First-principles data

S⁻ production by DEA to gas-phase IrS₃ with IrS₂ as the neutral fragment
functional: B2GP-PLYP-D3(BJ)//ωB97X-D3(BJ)
remark: not checked against measurements
thermodynamic energy threshold E_thr at 0 K: 1.87 eV

gas-phase dissociative ionization e⁻ + PtMe3(OH) → PtMe2(OH)⁺ + CH3 + 2 e⁻
functional: r²SCAN-D4//ωB97X-D3(BJ)
remark: not checked against measurements
thermodynamic energy threshold E_thr at 0 K: 9.70 eV

Cl⁻ production by DEA to gas-phase RuCl₂(NH₂) with RuCl(NH₂) as the neutral fragment
functional: ωB97M-V//ωB97X-D3(BJ)
remark: not checked against measurements
thermodynamic energy threshold E_thr at 0 K: -0.51 eV

the gas-phase dissociative ionization e⁻ + SiF2(NH2)2 → SiF2(NH2)⁺ + NH2 + 2 e⁻
functional: ωB97M-V//ωB97X-D3(BJ)
remark: not checked against measurements
thermodynamic energy threshold E_thr at 0 K: 12.53 eV

gas-phase electron–SiFClBr₂ collision process yielding the SiFClBr⁺ fragment ion, a neutral Br atom and 2 free electrons
functional: r²SCAN-D4//ωB97X-D3(BJ)
remark: not checked against measurements
thermodynamic energy threshold E_thr at 0 K: 12.04 eV

gas-phase dissociative electron attachment e⁻ + Rh(dmae) → Rh + dmae⁻, dmae: 2-dimethylaminoethoxo
functional: r²SCAN-D4//ωB97X-D3(BJ)
remark: not checked against measurements; a ground state's spin is unsure; an atom's spin-orbit lowering may be too small
thermodynamic energy threshold E_thr at 0 K: 1.56 eV

gas-phase dissociative ionization e⁻ + Pt(MeCp)Me2 → Pt(MeCp)Me + CH3⁺ + 2 e⁻
functional: PBE0-D3(BJ)//ωB97X-D3(BJ)
remark: not checked against measurements; a ground state's spin is unsure
thermodynamic energy threshold E_thr at 0 K: 12.53 eV

gas-phase dissociative ionization e⁻ + MoCl2(OMe) → MoCl(OMe)⁺ + Cl + 2 e⁻
functional: ωB97M-V//ωB97X-D3(BJ)
remark: not checked against measurements
thermodynamic energy threshold E_thr at 0 K: 11.67 eV

ClF⁻ formation by electron attachment to gas-phase ClF₂ with loss of a neutral fluorine atom
functional: r²SCAN-D4//ωB97X-D3(BJ)
remark: not checked against measurements
thermodynamic energy threshold E_thr at 0 K: -1.38 eV

gas-phase ion-pair formation e⁻ + SiMe2(SMe) → SiMe(SMe)⁺ + CH3⁻ + e⁻
functional: CCSD(T)//ωB97X-D3(BJ)
remark: not checked against measurements
thermodynamic energy threshold E_thr at 0 K: 10.07 eV

gas-phase electron–NbF₂Cl₂ collision process yielding the NbFCl₂⁺ fragment ion, a neutral F atom and 2 free electrons
functional: PBE0-D3(BJ)//ωB97X-D3(BJ)
remark: not checked against measurements
thermodynamic energy threshold E_thr at 0 K: 13.67 eV

the gas-phase ion-pair formation e⁻ + SnH2Cl2 → SnHCl2⁺ + H⁻ + e⁻
functional: B2GP-PLYP-D3(BJ)//ωB97X-D3(BJ)
remark: not checked against measurements
thermodynamic energy threshold E_thr at 0 K: 10.65 eV

the gas-phase ion-pair formation e⁻ + C2F5I → CF2I⁺ + CF3⁻ + e⁻, parent molecule: pentafluoroiodoethane
functional: ωB97M-V//ωB97X-D3(BJ)
remark: not checked against measurements
thermodynamic energy threshold E_thr at 0 K: 10.12 eV

gas-phase electron–MoHF₂ collision process yielding the MoHF⁺ fragment ion, a neutral F atom and 2 free electrons
functional: ωB97M-V//ωB97X-D3(BJ)
remark: not checked against measurements
thermodynamic energy threshold E_thr at 0 K: 13.82 eV

InH₂⁻ formation through loss of neutral H₂O in DEA to gaseous InH₂(OH₂)
functional: B2GP-PLYP-D3(BJ)//ωB97X-D3(BJ)
remark: not checked against measurements
thermodynamic energy threshold E_thr at 0 K: -0.99 eV

dissociative electron ionisation of an isolated InHFCl molecule giving neutral InHF, Cl⁺ and 2 outgoing electrons
functional: B2GP-PLYP-D3(BJ)//ωB97X-D3(BJ)
remark: not checked against measurements
thermodynamic energy threshold E_thr at 0 K: 16.73 eV

gas-phase dissociative ionization e⁻ + GeMe2F2 → GeMeF2⁺ + CH3 + 2 e⁻
functional: B2GP-PLYP-D3(BJ)//ωB97X-D3(BJ)
remark: not checked against measurements
thermodynamic energy threshold E_thr at 0 K: 11.71 eV

gas-phase dissociative electron attachment e⁻ + PH(iPr) → PH + iPr⁻
functional: B2GP-PLYP-D3(BJ)//ωB97X-D3(BJ)
remark: not checked against measurements
thermodynamic energy threshold E_thr at 0 K: 2.94 eV

gas-phase dissociative electron attachment e⁻ + Ni(EtCp)F → NiF⁻ + EtCp
functional: B2GP-PLYP-D3(BJ)//ωB97X-D3(BJ)
remark: not checked against measurements; a ground state's spin is unsure
thermodynamic energy threshold E_thr at 0 K: 2.17 eV

gas-phase dissociative ionization e⁻ + SnMeBr3 → SnMeBr2⁺ + Br + 2 e⁻
functional: r²SCAN-D4//ωB97X-D3(BJ)
remark: not checked against measurements
thermodynamic energy threshold E_thr at 0 K: 10.80 eV

FeF(CO)⁻ formation through loss of neutral CO in DEA to gaseous FeF(CO)₂
functional: PBE0-D3(BJ)//ωB97X-D3(BJ)
remark: not checked against measurements; a ground state's spin is unsure
thermodynamic energy threshold E_thr at 0 K: -0.34 eV

gas-phase dissociative ionization e⁻ + HfCp2(NH2)2 → HfCp(NH2)2 + Cp⁺ + 2 e⁻
functional: ωB97M-V//ωB97X-D3(BJ)
remark: not checked against measurements
thermodynamic energy threshold E_thr at 0 K: 12.35 eV

gas-phase dissociative electron attachment e⁻ + GaMe2(dmae) → GaMe2⁻ + dmae, dmae: 2-dimethylaminoethoxo
functional: ωB97M-V//ωB97X-D3(BJ)
remark: not checked against measurements
thermodynamic energy threshold E_thr at 0 K: 3.74 eV

gas-phase dissociative ionization e⁻ + GaH2(OiPr) → GaH2⁺ + OiPr + 2 e⁻
functional: r²SCAN-D4//ωB97X-D3(BJ)
remark: not checked against measurements
thermodynamic energy threshold E_thr at 0 K: 11.05 eV